Calculated properties

alpha-Al2O3 [R-3c], Ge on Al's site next to a vacancy of O, net spin 1 μB at charge +2 and 0 μB at charge +1
functional: r2SCAN
remark: one charge is never the lowest (negative U)
mass-weighted displacement ΔQ between the charge states (+2/+1): 3.82 amu^½ Å
largest displacement of an atom between the charge states (+2/+1): 0.42 Å